{"formula": "O/TiN(111) (1 ML in bulk-continuation N sites, 1/3 of the O present as OH)", "case": "surface Ti atom (bonded to 3 O, and to O of the adsorbate; 0.6 Å above the adsorbate-free surface's top heavy atom) beside adsorbed atomic O, coverage 1.08 × 10¹⁴ cm⁻²", "xc": "r2SCAN ΔSCF on r2SCAN+rVV10 geometries", "remark": "its lab check passed, but had no case like this; an idealized termination; its calibration, in a metal, may not carry over; a bond of the surface opens", "Ti 2p3/2 binding energy (referenced to the Fermi level, calibrated to one measured line) [eV]": 456.11}